Calculated properties

AuInTi in P63/mmc; DFT-r2SCAN (remark: doubtful: a missing or small moment may come from starting with too little spin, or none); intraband plasma frequency ωp (isotropic average) 4.121 eV; in-plane Drude plasma frequency 2.865 eV; intraband plasma frequency ωp (E ∥ c) 5.876 eV